{"formula": "Si(100)-(2×1):Cl with one Cl per dimer atom", "case": "etch step Cl(g) → Cl (on the site's own Si), with the surface's Ge-Si parted (the first reaction of Cl• near the Si-Si back bond of (*Ge)(*Si)SiCl2; once the site has reacted with 1 Cl2; Ge in place of one of the site's Si neighbours), 1.18 nm² surface cell", "xc": "r2SCAN+rVV10", "remark": "includes the strain of a crowded layer; without the halogen atom's spin-orbit coupling", "ΔZPE (separated reactants → TS) [eV]": 0.01, "ΔE_ZPE of adsorption into the pre-reaction state [eV]": 0.01, "ZPE correction to the reaction energy (separated reactants → product) [eV]": 0.05}
{"formula": "bare a-Al₂O₃", "case": "ligand transfer O* + NbCl5 → O-NbCl4* + Cl*, which hands Cl to a top Al atom (originally bonded to 3 O), 1.11 nm² surface cell", "xc": "r2SCAN+rVV10", "remark": "one patch of a glass that a learned potential made", "ΔZPE of the transition state relative to the separated reactants [eV]": 0.02, "zero-point energy correction to the reaction energy, from separated reactants to product [eV]": 0.01}
{"formula": "a-Si₂N₂O", "case": "reaction Si-N + HCl → Si-Cl + H-N of one molecule with one Si-N bond, one bond picked for low TS energy, r = 1.73 Å, attacked Si coordination: 1 O + 3 N, leaving N coordination: 3 Si (93°, 156° to the bond)", "xc": "r2SCAN+rVV10", "remark": "a learned potential made the glass; rough, as the saddle's unstable mode wasn't resolved; the attacked bond doesn't fully break; a higher saddle may lie on the way", "ZPE correction to the TS energy (relative to the gas-phase molecule and the empty glass) [eV]": 0.08}
{"formula": "a-InGaZnO₄", "case": "reaction In-O + H2 → In-H + H-O of one molecule with one In-O bond, one 2.18 Å bond taken as typical, In (attacked, 5 O neighbours) and O (leaving, 1 Ga, 1 Zn and 1 In neighbours at 114° and 126° to the bond)", "xc": "r2SCAN+rVV10", "remark": "a learned potential made the glass; reducing the cations instead may be far more favourable", "ZPE correction to the TS energy (relative to the gas-phase molecule and the empty glass) [eV]": 0.11}